{"formula": "ordered Mg0.5Cd0.5Te(110) surface", "sg": "No. 122", "xc": "HSE06, as a correction to r²SCAN+rVV10", "ionisation energy (IE) of the most stable crystal face calculated with HSE06 [eV]": 6.08, "depth of the HSE06 conduction band minimum below the vacuum level [eV]": 3.49}
{"formula": "GeAsS3F", "sg": "C2/m", "case": "(001) surface", "xc": "HSE06, as a correction to r²SCAN+rVV10", "remark": "about 2.7 eV less on a face of like energy", "ionisation energy (IE) of the most stable crystal face calculated with HSE06 [eV]": 8.19, "depth of the HSE06 conduction band minimum below the vacuum level [eV]": 5.29}
{"formula": "Ac2O3", "sg": "P42/nmc", "case": "(101) surface", "xc": "HSE06, as a correction to r²SCAN", "ionisation energy (IE) of the most stable crystal face calculated with HSE06 [eV]": 5.46, "depth of the HSE06 conduction band minimum below the vacuum level [eV]": 1.80}
{"formula": "La2GaN3(010) surface", "sg": "No. 15", "xc": "HSE06, as a correction to r²SCAN+rVV10", "remark": "edges about 0.9 eV deeper on a face of like energy", "ionisation energy (IE) of the most stable crystal face calculated with HSE06 [eV]": 2.73, "depth of the HSE06 conduction band minimum below the vacuum level [eV]": 0.10}
{"formula": "LiMgCd2ZnInS6(001) surface", "sg": "No. 10", "xc": "HSE06, as a correction to r²SCAN+rVV10", "ionisation energy (IE) of the most stable crystal face calculated with HSE06 [eV]": 7.30, "depth of the HSE06 conduction band minimum below the vacuum level [eV]": 4.67}
{"formula": "Cd5(SH)2S3BrCl(010) surface", "sg": "No. 31", "xc": "HSE06, as a correction to r²SCAN+rVV10", "remark": "edges about 2.0 eV higher on a face of like energy", "ionisation energy (IE) of the most stable crystal face calculated with HSE06 [eV]": 8.24, "depth of the HSE06 conduction band minimum below the vacuum level [eV]": 5.90}
{"formula": "ordered Mg0.8Cd0.2Te(10-10) surface", "sg": "No. 156", "xc": "HSE06, as a correction to r²SCAN+rVV10", "ionisation energy (IE) of the most stable crystal face calculated with HSE06 [eV]": 6.06, "depth of the HSE06 conduction band minimum below the vacuum level [eV]": 3.56}
{"formula": "Cd3As2S8(111) surface", "sg": "No. 118", "xc": "HSE06, as a correction to r²SCAN+rVV10", "remark": "about 0.6 eV more on a face of like energy", "ionisation energy (IE) of the most stable crystal face calculated with HSE06 [eV]": 6.91, "depth of the HSE06 conduction band minimum below the vacuum level [eV]": 3.78}